First-principles data

Within PBEsol on HSE06 geometries, the Si_As-Si_As associate in GaAs (gallium arsenide) (charge -1, spin 1/2, about C2v symmetry, nucleus: As with 4 Ga at 2.44 to 2.48 Å, 4.01 Å from the atom with the most spin, mean of 4 alike) (remark: probably depends on the cell's size; the isotropic part lacks core polarization; in a test radical the isotropic part was over 25% off the all-electron value) is found to have a Fermi contact hyperfine constant of ⁷⁵As of 2.67 MHz and a ⁷⁵As anisotropic HFCC (A∥ − A_iso)/2 of 6.02 MHz.